Simulation summary

amorphous SiO$_2$ with a methylated surface, used as a model of SiOCH, having 2.8 Si-CH$_3$ and 1.4 OH per square nanometer, reaction OH* + PhCOOH → C7H5O2* + H2O (PhCOOH = benzoic acid), 1.45 nm² cell by HSE06-D3(BJ)//r2SCAN+rVV10 (remark: not checked against measurements; one patch of a glass that a learned potential made; the slab may have a lower form) => reaction energy (from the separated reactants to the adsorbed products) -0.59 eV, reaction energy (from the separated reactants to the separated products) -0.12 eV, desorption energy of the gaseous product 0.47 eV
[TiF$_3$(H$_2$O)$_3$]⁺(aq), octahedral, singlet by B3LYP-D4/C-PCM with 12 explicit outer waters => mean bond length from Ti to F 1.801 Å, mean bond length from Ti to water 2.077 Å, number of hydrogen bonds donated to the outer waters 6, number of hydrogen bonds accepted from the outer waters 1